Formula & Symmetry & System & Theory & Remark & Result \\
\hline
Ga4Al3P7 & Imm2 & neutral Al vacancy (site 2 of 2), 28-atom cell & r2SCAN+D3(BJ)-ATM & doubtful: the moment doesn't fit the electron count, so bands are partly filled on this k-mesh & net spin moment of the cell 2 μB; largest spin moment on one atom 0.373 μB \\
ordered Cs$_{0.5}$Rb$_{0.5}$C & #62 & neutral V$_{\mathrm{C}}$ center, simulation box of 32 atoms & DFT-PBEsol & - & net spin moment of the cell 2 μB; largest spin moment on one atom 1.504 μB \\
GaAl2N3 & P31m & neutral Al vacancy (site 2 of 2), 36-atom cell & Hartree-Fock & - & net spin moment of the cell 3 μB; largest spin moment on one atom 0.657 μB \\
beta-Y2Si2O7 & C2/m & V substituting for Si, 1 in 6 & PBEsol+U & - & net spin moment of the cell 0.999 μB; largest spin moment on one atom 0.969 μB \\
PbFCl-type FNdSe & - & neutral V$_{\mathrm{Nd}}$ center, simulation box of 24 atoms & MVS & doubtful & net spin moment of the cell 23.54 μB; largest spin moment on one atom 3.026 μB \\
Mg2SiO4 & P-3m1 & Ga substituting for Si, 1 in 6 & TASK & - & net spin moment of the cell 0.995 μB; largest spin moment on one atom 0.192 μB \\
KLiMgO$_{2}$ & #12 & neutral V$_{\mathrm{Mg}}$ center, simulation box of 30 atoms & DFT-r2SCAN & - & net spin moment of the cell 2 μB; largest spin moment on one atom 0.653 μB \\
AgAsGeO$_{5}$ & #15 & neutral V$_{\mathrm{As}}$ center, simulation box of 32 atoms & DFT-r2SCAN & doubtful & net spin moment of the cell 1 μB \\
AgAlIn$_{4}$Te$_{8}$ & #111 & Sb$_{\mathrm{Te}}$ center (next to 1 Ag and 2 In), 1 of 16 replaced & DFT (LDA) & doubtful & net spin moment of the cell 0.005 μB; largest spin moment on one atom 0.002 μB \\
F$_{6}$GaInMn & #149 & neutral F$_{\mathrm{i}}$ center, simulation box of 27 atoms & Hartree-Fock & - & net spin moment of the cell 14 μB; largest spin moment on one atom 4.551 μB \\
Cl$_{3}$Pu & #176 & Ca$_{\mathrm{Pu}}$ center, 1 of 6 replaced & DFT-r2SCAN & - & net spin moment of the cell 24 μB; largest spin moment on one atom 4.843 μB \\
FeGa$_{4}$Sr & #51 & Si$_{\mathrm{Ga}}$ center (4-fold site), 1 of 16 replaced & r2SCAN+rVV10 & doubtful: a label or description may not fit the structure that was computed & net spin moment of the cell 5.731 μB \\
ordered W$_{0.75}$Mo$_{0.25}$SeTe & #187 & Sb$_{\mathrm{Mo}}$ center, 1 of 4 replaced & r2SCAN+rVV10 & doubtful & net spin moment of the cell 0.133 μB; largest spin moment on one atom 0.039 μB \\
AsBiMg$_{2}$O$_{6}$ & #63 & P$_{\mathrm{O}}$ center (3-fold site), doped with 4.17% phosphorus & DFT-PBEsol & - & net spin moment of the cell 1 μB; largest spin moment on one atom 0.343 μB \\
ordered BaZr$_{0.5}$Ti$_{0.5}$O$_{3}$ & #99 & Bi$_{\mathrm{Zr}}$ center, 1 of 4 replaced & DFT-r2SCAN & doubtful & net spin moment of the cell 1 μB \\
zinc-blende AlP & F-43m & W substituting for Al, 1 in 27 & optB88-vdW & doubtful: the moment doesn't fit the electron count, so bands are partly filled on this k-mesh & net spin moment of the cell 1.749 μB; largest spin moment on one atom 0.931 μB \\
CoNbRu$_{5}$Ta & #123 & Fe$_{\mathrm{Co}}$ center, 1 of 4 replaced & BEEF-vdW & doubtful & net spin moment of the cell 0.806 μB \\
scheelite LuO$_{4}$V & - & Au$_{\mathrm{V}}$ center, doped with 12.5% gold & DFT-r2SCAN & doubtful: the cell's symmetry or starting geometry may have kept it from a lower structure & net spin moment of the cell 2 μB; largest spin moment on one atom 0.458 μB \\
La$_{2}$O$_{3}$ & #167 & N$_{\mathrm{O}}$ center, 1 of 18 replaced & MS0 & - & net spin moment of the cell 1 μB; largest spin moment on one atom 0.529 μB \\
BaZnTe2O7 & Ama2 & I substituting for Te (6-fold site), 1 in 8 & DFT-r2SCAN & - & net spin moment of the cell 1 μB; largest spin moment on one atom 0.184 μB \\
CN$_{2}$Ni & #63 & neutral V$_{\mathrm{Ni}}$ center, simulation box of 32 atoms & DFT-PBEsol & doubtful & net spin moment of the cell 0.453 μB; largest spin moment on one atom 0.958 μB \\
Mg2CdZnO4 & P4/mmm & neutral Zn vacancy, 32-atom cell & DFT-PBEsol & doubtful: the moment doesn't fit the electron count, so bands are partly filled on this k-mesh & net spin moment of the cell 1.75 μB; largest spin moment on one atom 0.154 μB \\
AgF$_{6}$KRu & #149 & neutral Ag$_{\mathrm{i}}$ center, simulation box of 27 atoms & DFT-PBEsol & - & net spin moment of the cell 5 μB; largest spin moment on one atom 1.071 μB \\
ordered In$_{0.75}$Ga$_{0.125}$Al$_{0.125}$N & #6 & neutral V$_{\mathrm{N}}$ center (site 6 of 8), simulation box of 32 atoms & DD-PBE0 & doubtful & net spin moment of the cell 1 μB \\
BaO$_{6}$SnTi$_{2}$ & #99 & F$_{\mathrm{O}}$ center (site 4 of 4), 1 of 24 replaced & r2SCAN+D3(BJ) & doubtful: the moment doesn't fit the electron count, so bands are partly filled on this k-mesh & net spin moment of the cell 0.778 μB; largest spin moment on one atom 0.150 μB \\
wurtz-stannite CdCu$_{2}$S$_{4}$Si & - & Sb$_{\mathrm{Si}}$ center, 1 of 4 replaced & DFT-PBEsol & - & net spin moment of the cell 0.922 μB; largest spin moment on one atom 0.127 μB \\
Co$_{4}$Ga$_{5}$Rh & #123 & neutral V$_{\mathrm{Ga}}$ center (site 3 of 3), simulation box of 40 atoms & DFT-PBEsol & doubtful & net spin moment of the cell 0.257 μB \\
AlCdInSe$_{4}$ & #82 & Cl$_{\mathrm{Se}}$ center, 1 of 20 replaced & GAM & doubtful: the moment doesn't fit the electron count, so bands are partly filled on this k-mesh & net spin moment of the cell 0.749 μB; largest spin moment on one atom 0.232 μB \\
AgS$_{2}$Y & #19 & Zr$_{\mathrm{Y}}$ center, doped with 25% zirconium & DFT (LDA) & doubtful & net spin moment of the cell 0.064 μB; largest spin moment on one atom 0.026 μB \\
TlPbBr3 & Cmcm & S substituting for Br (2-fold site), 1 in 18 & DFT-r2SCAN & - & net spin moment of the cell 1 μB; largest spin moment on one atom 0.291 μB \\
CaLa2ZrO6 & R3 & Ce substituting for La (site 2 of 2), 1 in 6 & DFT-r2SCAN & - & net spin moment of the cell 1 μB; largest spin moment on one atom 0.971 μB \\
lanthanum iron garnet (Fe$_{5}$La$_{3}$O$_{12}$) & - & Ba$_{\mathrm{La}}$ center, 1 of 12 replaced & PBEsol+U & - & net spin moment of the cell 99 μB; largest spin moment on one atom 4.322 μB \\